First-principles data

compound  symmetry  case  method  remark  result
Cu  Fm-3m, No. 225  interstitial S atom, preferred site, S with 6 Cu nearest neighbors, H2S as S source and H2 as by-product  r2SCAN  not checked against measurements  solution energy E_sol excluding zero-point energy 2.90 eV; ZPE-corrected solution energy 2.83 eV
silicon-doped ZrO2, monoclinic P21/c polymorph, 6.25% cation-site doping  -  in-plane lattice fixed to the polar phase's (111) plane at -1% biaxial strain, most stable orientation of this phase, one Zr30Si2O64 special quasirandom structure  r2SCAN  not checked against measurements; the monoclinic phase is strongly distorted  energy relative to the polar o-phase (Pca2_1) film -2.9 meV per formula unit
monoclinic ZrO2  P21/c, No. 14  interstitial N atom, charge -2, spin 1/2, about C1 symmetry, nucleus: Zr with 7 O at 2.10 to 2.44 Å and 1 N at 2.17 Å, 2.17 Å from the atom with the most spin  PBEsol on HSE06 geometries  this charge is never the stable one; the isotropic part is numerically unsure by about 3 MHz; the isotropic part lacks core polarization  isotropic hyperfine parameter a for zirconium-91 5.34 MHz
gaseous ReOF3  -  name: trifluorooxorhenium  ωB97X-D3(BJ)  -  minimum stockholder (Hirshfeld) spin population at an individual F atom 0.11; maximum Hirshfeld spin population ρs(F) 0.12
monoclinic HfO2  P21/c, No. 14  Ta at the Hf position, charge -1, spin 1, about C1 symmetry, nucleus: O with 3 Hf at 2.12 to 2.21 Å and 1 Ta at 2.24 Å, 2.24 Å from the atom with the most spin  HSE06  -  l = 1 component of the spin population in the atom's PAW sphere 0.004 electrons
chlorine interstitial (Cl_i) in a-In-Ga-Zn-O with In:Ga:Zn = 4:1:1  -  at a site where it rests at charge -1 as a chloride ion, with Cl bonded to Zn at 2.43 Å, In at 2.49 Å, In at 2.70 Å, In at 2.97 Å, Fermi level at the conduction band minimum, against ½Cl2  HISS  a learned potential made the glass; not checked against measurements; one site in one model  defect formation energy E^f[X^q] for q = -1 -0.30 eV
molybdenum at the coincidence-site-lattice interface between ruthenium (0001) and titanium (0001)  -  areal solute density 1/1.01 nm⁻², commensurate 16:13 surface cells, θ = 13.9°, ε(Ti) = 2.2%, 2.2%  PBEsol  the same calculation in r2SCAN missed its lab check; an idealized interface, with no sites tried inside the Ti; the conductor would break within itself first  change in Griffith work of interfacial separation per solute atom (Rice-Wang, negative if embrittling), solute on the ruthenium fracture surface -0.27 eV
α-cristobalite SiO2 cut along the (101) plane and hydroxylated to 4.9 Q³ Si–OH groups per nm²  -  etch step (*O)3HfF + H2O(g) → (*O)2HfF(OH)···*OH (H2O adding across the Hf-O back bond; Hf in place of the reacting Si atom), 1.63 nm² supercell  rev-vdW-DF2//r²SCAN+rVV10  r2SCAN+rVV10 missed its lab check on barriers  ΔE‡ relative to the adsorbed reactants 0.81 eV; transition-state energy minus the sum of the isolated reactant energies -0.21 eV; reverse activation barrier 0.09 eV
single F-for-O substitution in amorphous-phase InGaZnO4  -  site-averaged, Fermi level at the conduction band minimum (n-type limit), ½F2 and ½O2 references  HSE06 (relaxed in HSE06)  a learned potential made the glass; not checked against measurements; some sites trap no further electrons; some of its traps are shallow in r2SCAN, and may ionise in a larger cell  defect formation energy E^f[X^q] for q = -1 0.71 eV
amorphous Ga2O3  -  H atom (neighbours Ga at 1.55 Å (which has 4 O); nearest O at 2.61 and 2.65 Å) at an O vacancy holding one H (charge 0; as H on metal; the missing O was bonded to 3 Ga; nearest metals Ga at 1.7 Å, Ga at 1.9 Å, Ga at 2.5 Å, Ga at 3.3 Å and Ga at 3.3 Å)  LAK on r²SCAN geometries  a learned potential made the glass; this form is never the stable one in HSE06  s contribution to the local spin moment in the PAW sphere 0.029 electrons
GaN (hexagonal, P63mc) with 2.78% Zn occupancy on the Ga site (1.2×10²¹ cm⁻³)  -  periodic impurity array (q = 0), undoped r2SCAN latt. params., site sym. 3m  r2SCAN  not checked against measurements; the moment in the relaxation may come from a coarse k-mesh  total magnetization per dopant atom 0.22 μB
TaCp(CO) adsorbed on N-terminated ε-TaN(10-11)  -  -  rev-vdW-DF2  -  adsorbate net charge from Bader charge analysis -0.18 e; work function change upon adsorption at one adsorbate per 1.12 nm² -0.47 eV; highest adsorbate normal-mode frequency (harmonic approximation) 3155 cm⁻¹
interstitial H in amorphous In-Ga-Zn oxide (In:Ga:Zn = 1:1:2)  -  162-atom sample no. 2  r²SCAN + transition-state theory  a learned potential made the glass; the activation energy is too high, to judge by measurements  activation energy of the defect's diffusivity at charge +1, 100 to 400 °C 0.94 eV; Arrhenius pre-exponential of the diffusivity as log10(D0 in cm²/s), q = +1, T = 100–400 °C -3.0
oxygen vacancy with 2 incorporated hydrogen atoms near the interface of amorphous HfO2 on amorphous InGaZn4O7  -  z = 0.6 Å into amorphous InGaZn4O7, with z = 0 at interface 1  HISS  one site in one model; a nearby site is lower; a lower state of another sort isn't counted; includes a wider rearrangement of the stack; a lower structure may be missing; not checked against measurements  energy required to remove 2 H as free atoms, with the charge staying at +2 5.30 eV; energy released on binding 2 free H atoms, for EF = E_CBM of amorphous InGaZn4O7 5.30 eV
rutile SnO2  -  Mg at the Sn position, charge -1, spin 1/2, about Cs symmetry, nucleus: Sn with 6 O at 2.06 to 2.07 Å, 4.82 Å from the atom with the most spin, mean of 2 alike  HSE06  -  integrated spin magnetization in the atom's Voronoi volume 0.000 electrons
Al(acac)(CH3)* on Al/Ni-terminated NiAl(110)  -  acac: acetylacetonate  rev-vdW-DF2  -  adsorbate net charge from Bader charge analysis 0.50 e; work function change upon adsorption at one adsorbate per 0.94 nm² -0.84 eV; highest adsorbate normal-mode frequency (harmonic approximation) 3114 cm⁻¹
otherwise hydrogen-covered germanium (001)-(2×1) surface  -  reaction GeCl2(g) → GeCl2* (addition to dangling bonds; the Ge atom bridges the two sites) at the two atoms of one dimer (bare Ge and bare Ge), surface cell area 2.56 nm²  r²SCAN+rVV10  one of the step's bonds has already formed  ZPE correction to the adsorption energy of the unreacted adsorbed state 0.03 eV
cyclo[CH2CH2CH2CH2CH]* → cyclo[CH2CH2CH2CHCH]* + H* on CsCl-type RuSi(110) with mixed Ru/Si termination  -  -  harmonic transition-state theory on RPBE//rev-vdW-DF2  -  log₁₀ of the forward rate constant kf (s⁻¹) at 200 °C 5.8; log₁₀ of the forward rate constant kf (s⁻¹) at 300 °C 7.1; log₁₀ of the forward rate constant kf (s⁻¹) at 400 °C 8.0; log10 kb (s⁻¹ per site, unit coverages) at 300 °C 6.6
diamond cubic Si  -  complex formed by N on a lattice site and Pt on a lattice site, charge 0, spin 1/2, about C1 symmetry, nucleus: Pt with 3 Si at 2.33 to 2.37 Å and 1 N at 2.48 Å, part of the defect and with the most spin  r²SCAN on HSE06 geometries  transition-metal guests' couplings missed their lab check; this charge is never the stable one; the orbital term is left out, and may be large; in a test radical the isotropic part was over 25% off the all-electron value  b(¹⁹⁵Pt) (A∥ = a_iso + 2b) 258 MHz
clean Mo(110)  -  surface Mo atom (bonded to 10 Mo, and to 2 F and N of the adsorbate; 0.1 Å above the adsorbate-free surface's top heavy atom) beside reacted NF3 (split into N (on Mo) and 3 × F (on Mo)), coverage 0.89 × 10¹⁴ cm⁻²  r²SCAN on r²SCAN+rVV10 geometries  other products may be lower  ground-state QTAIM charge of Mo 0.58 e; QTAIM charge of Mo in the presence of the core hole, including the hole's charge 0.17 e
β-Si3N4  P63/m  Si on N's site, charge +2, spin 1/2, on the N site with 3 Si at a mean 1.73 Å, about C1 symmetry, nucleus: Si with 4 N at 1.71 to 1.87 Å, 2.91 Å from the atom with the most spin  DD-PBE0 on HSE06 geometries  -  integrated spin magnetization in the atom's Voronoi volume 0.006 electrons
gaseous ZrCl3(NEt2)  -  name: trichloro(diethylamido)zirconium  ωB97M-V//ωB97X-D3(BJ)  -  positive-ion energy change on relaxing from the neutral's geometry -0.67 eV; energy change on structural relaxation of the anion after vertical electron attachment -0.63 eV
OH adsorbed on bare bixbyite In2O3(111)  -  coverage 0.56 per nm², intact  r²SCAN+rVV10  -  slab deformation energy 1.66 eV; adsorbate distortion energy 0.01 eV; interaction energy of adsorbate and substrate frozen in their adsorbed geometries -3.51 eV; nonlocal dispersion contribution to the adsorption energy -0.12 eV; adsorption ΔZPE 0.13 eV; harmonic wavenumber of the highest-frequency adsorbate mode 3832 cm⁻¹
dissociation of SeH(NCO)⁻ into Se(NCO)⁻ and H in the gas phase  -  -  ωB97M-V//ωB97X-D3(BJ)  not checked against measurements  E_diss at 0 K 1.95 eV